| crystal | system | theory | remark | result |
|---|---|---|---|---|
| single Cl-for-O substitution in amorphous-phase InGaZnO$_4$ | O site coordinated by one Ga (1.90 Å), one Zn (2.13 Å) and two In (2.18, 2.25 Å) in the pristine host, Fermi level at CBM, relative to ½Cl$_2$ and ½O$_2$ | hybrid DFT (HSE06) | a learned potential made the glass; not checked against measurements; one site in one model; the ion has left its site, so it's more like an interstitial near a neutral vacancy; includes a lasting rearrangement of the glass | E$_{form}$, charge state -1 2.81 eV |
| dried a-SiO$_2$ with strained, exposed Si atoms and 1.4 free OH groups per nm² | surface O atom (bonded to Si, and to Hf of the adsorbate; 0.3 Å below the adsorbate-free surface's top heavy atom; one of 2 alike) beside reacted Hf(OMe)4 (split into C3H9HfO3 (on O and Si) and CH3O (on Si)), surface coverage 0.69 nm⁻² | r2SCAN+rVV10 | one small patch, and a learned potential made the glass; the surface is metastable, as it has a lower form; other products may be lower | O-Si bond distance 1.58 Å; d(O–Hf_ads) 2.03 Å |